We ran r2SCAN+rVV10 on triclinic Cs₂NiTe₂S (P1) and found that its bulk elastic modulus is 21 GPa.
When ScMgGe2 (Cmcm) is calculated with r²SCAN, the volume per atom is 20 Å³/atom.